Simulation summary

| compound | case | theory | remark | result |
|---|---|---|---|---|
| NbI<sub>3</sub> adsorbed on the (10-12) facet of NbSi<sub>2</sub> with Si as the terminating layer | - | rev-vdW-DF2 | this method missed its lab check; the surface itself rearranges | adsorption energy ΔE<sub>ads</sub> (exothermic negative) -5.14 eV; formation energy E<sub>f</sub> with respect to solid niobium and gaseous HI and H<sub>2</sub> -5.28 eV |
| adsorbed CF<sub>2</sub> on a bare α-Al<sub>2</sub>O<sub>3</sub> (0001) surface | molecularly adsorbed at 0.73 per nm² | rev-vdW-DF2//r²SCAN+rVV10 | not checked against measurements; at best metastable, as a reacted form is lower in r2SCAN+rVV10 | adsorbate binding energy E<sub>b</sub> (more negative = stronger binding) -1.27 eV |
| AlMe3 adsorbed on Pt(111), with a quarter layer of O in fcc hollows (2×2) | coverage 0.94 per nm², intact | vdW-DF2 | not checked against measurements; counts from the monomer, though the vapour can be largely dimers; at best metastable, as a reacted form is lower in r2SCAN+rVV10 | adsorbate binding energy E<sub>b</sub> (more negative = stronger binding) -0.57 eV |
| atomic S adsorbed on hydroxylated anatase TiO2(001), with 4.7 terminal OH per nm² | surface concentration 0.78E14 cm-2 | RPBE-D3//r²SCAN+rVV10 | not checked against measurements; the real surface's reconstruction is left out | adsorbate binding energy E<sub>b</sub> (more negative = stronger binding) -1.38 eV |
| CH3OH adsorbed on Ir(211) precovered with 1.6 hfac per nm² | 1.82 nm² cell, hfac: hexafluoroacetylacetonate | rev-vdW-DF2 | this method missed its lab check on clean surfaces | adsorption energy ΔE<sub>ads</sub> (exothermic negative) -1.35 eV |
| HNMe2 adsorbed on Mo(110), with half a layer of O in threefold hollows (2×1) | molecularly adsorbed at 0.89 per nm² | rev-vdW-DF2 | not checked against measurements | adsorbate binding energy E<sub>b</sub> (more negative = stronger binding) -1.28 eV |
| SiH3(NMe2) adsorbed on β-Si3N4(0001) with 6.0 F and 6.0 NH per nm² | molecularly adsorbed at 0.67 per nm² | rev-vdW-DF2//r²SCAN+rVV10 | not checked against measurements | adsorbate binding energy E<sub>b</sub> (more negative = stronger binding) -0.44 eV |
| atomic H adsorbed on amorphous HfO2 with 6.7 F per nm² | surface concentration 0.84E14 cm-2 | rev-vdW-DF2//r²SCAN+rVV10 | not checked against measurements; one small patch, and a learned potential made the glass; the surface is metastable, as it has a lower form | adsorbate binding energy E<sub>b</sub> (more negative = stronger binding) -0.85 eV; adsorption energy relative to ½ H<sub>2</sub> 1.58 eV |
| HexSH adsorbed on TiN(111), with a full layer of O in the places of the next N | molecularly adsorbed at 0.68 per nm² | rev-vdW-DF2 | not checked against measurements; an idealized termination | adsorbate binding energy E<sub>b</sub> (more negative = stronger binding) -0.64 eV |
| atomic Cl adsorbed on Si-terminated IrSi(011) (axes b < a < c) | - | RPBE//rev-vdW-DF2 | the same calculation in rev-vdW-DF2 missed its lab check | adsorption energy ΔE<sub>ads</sub> (exothermic negative) -3.30 eV; E<sub>f</sub> (vs. HCl(g), H<sub>2</sub>(g)) -1.09 eV |
| NH3 adsorbed on fluorinated bixbyite In2O3(111), with 3.4 bridging F per nm² | coverage 0.56 per nm², intact | r²SCAN+rVV10 | not checked against measurements | adsorbate binding energy E<sub>b</sub> (more negative = stronger binding) -1.34 eV |
| W(NtBu)2(NMe2)2 adsorbed on α-cristobalite SiO2(101) with 4.9 Si-CH3 per nm² | coverage 0.61 per nm², intact | ωB97M-V//r²SCAN+rVV10 | not checked against measurements | adsorbate binding energy E<sub>b</sub> (more negative = stronger binding) -0.71 eV |
| MgCp2 adsorbed on Si(111), with one CH3 on each top Si atom | molecularly adsorbed at 0.87 per nm² | r²SCAN+rVV10 | not checked against measurements | adsorbate binding energy E<sub>b</sub> (more negative = stronger binding) -0.37 eV |
| aniline adsorbed on bare NiSi(010), in the setting Pnma, whose b is the shortest axis | coverage 0.89 per nm², intact | vdW-DF2 | not checked against measurements; the thin slab distorts; the surface is metastable, as it has a lower form | adsorbate binding energy E<sub>b</sub> (more negative = stronger binding) -0.14 eV |
| RuO<sub>4</sub> on Ru(0001) with 9.8 preadsorbed O atoms per nm² | cell cross-section 1.02 nm^2 | rev-vdW-DF2 | this method missed its lab check on clean surfaces | adsorption energy ΔE<sub>ads</sub> (exothermic negative) -2.30 eV |
| CF<sub>2</sub>O/Rh(211) adsorption system | - | rev-vdW-DF2 | this method missed its lab check; some starts fell apart, so it may be short-lived | adsorption energy ΔE<sub>ads</sub> (exothermic negative) -0.87 eV; ΔE<sub>f</sub> [H<sub>2</sub>O(g)/CH<sub>4</sub>(g)/HF(g)/H<sub>2</sub>(g) reference] 1.89 eV |
| SiCl2 adsorbed on Si-terminated PtSi(011) (axes b < a < c) | - | optB88-vdW//rev-vdW-DF2 | the same calculation in rev-vdW-DF2 missed its lab check | adsorption energy ΔE<sub>ads</sub> (exothermic negative) -2.11 eV; energy of formation from HCl(g), SiH<sub>4</sub>(g) and H<sub>2</sub>(g) -2.36 eV |
| Hf(NMe2)4 adsorbed on bare monoclinic ZrO2(-111) | coverage 0.75 per nm², intact | RPA+rSE@PBEsol//r²SCAN+rVV10 | not checked against measurements | adsorbate binding energy E<sub>b</sub> (more negative = stronger binding) -3.91 eV |
| SiMe3(OMe) adsorbed on Si0.5Ge0.5(100)-(2×1), with one H on each dimer atom | molecularly adsorbed at 0.82 per nm² | ωB97M-V//r²SCAN+rVV10 | not checked against measurements; one random arrangement of the alloy | adsorbate binding energy E<sub>b</sub> (more negative = stronger binding) -0.48 eV |
| O2 adsorbed on fluorinated wurtzite ZnO(10-10), with 11.9 F per nm² | coverage 0.75 per nm², intact | ωB97M-V//r²SCAN+rVV10 | not checked against measurements; the surface is metastable, as it has a lower form | adsorbate binding energy E<sub>b</sub> (more negative = stronger binding) -0.16 eV |
| adsorbed C<sub>2</sub>H<sub>4</sub> on 4H-SiC(0001):OH with every surface Si site bearing one OH | molecularly adsorbed at 1.02 per nm² | RPBE-D3//r²SCAN+rVV10 | not checked against measurements; an idealized termination | adsorbate binding energy E<sub>b</sub> (more negative = stronger binding) -0.22 eV |
| AlH(CH3)I adsorbed on Al/Sc-terminated Al3Sc(111) | - | rev-vdW-DF2 | this method missed its lab check; some starts fell apart, so it may be short-lived | adsorption energy ΔE<sub>ads</sub> (exothermic negative) -1.93 eV; formation energy ΔE<sub>f</sub> with respect to solid aluminum and gaseous CH<sub>4</sub>, HI and H<sub>2</sub> -1.83 eV |
| SiH<sub>3</sub>N(CH<sub>3</sub>)<sub>2</sub> adsorbed on the (110) facet of Mo<sub>5</sub>Si<sub>3</sub> with Si as the terminating layer | - | rev-vdW-DF2 | this method missed its lab check; some starts fell apart, so it may be short-lived | adsorption energy ΔE<sub>ads</sub> (exothermic negative) -1.50 eV; ΔE<sub>f</sub> [CH<sub>4</sub>(g)/NH<sub>3</sub>(g)/SiH<sub>4</sub>(g)/H<sub>2</sub>(g) reference] 0.13 eV |
| Si<sub>3</sub>H<sub>8</sub> on the silicon-terminated (021) surface of C49-phase TiSi<sub>2</sub> (lattice parameters a < c < b) | - | r²SCAN+rVV10//rev-vdW-DF2 | the same calculation in rev-vdW-DF2 missed its lab check; an adsorbate has partly split | adsorption energy ΔE<sub>ads</sub> (exothermic negative) -1.10 eV; E<sub>f</sub> (vs. SiH<sub>4</sub>(g), H<sub>2</sub>(g)) -0.91 eV |